First-principles data

aluminum vacancy (V_Al) in the vicinity of the Al2O3/Al0.25Ga0.75N(0001) interface (3.4 Å inside Al0.25Ga0.75N from its Ga-polar (0001) interface with Al2O3 (interface 1), bonded to 4 N) was studied in HSE06 (remark: one site in one model; the defect moves or rebonds away from this site; this method missed its lab check), where its Fermi contact coupling of 14N at the atom carrying the most spin, charge state +2 equals 57.9 MHz. near-interface N_O in an a-Al2O3/a-InGaZnO4 stack (a-InGaZnO4 side, 0.6 Å from interface 2, local coordination 1 Al + 1 Ga + 1 In) was studied in HSE06 (remark: one site in one model; this method missed its lab check), where its Fermi contact coupling of 14N at the atom carrying the most spin, charge state 0 equals 28.1 MHz.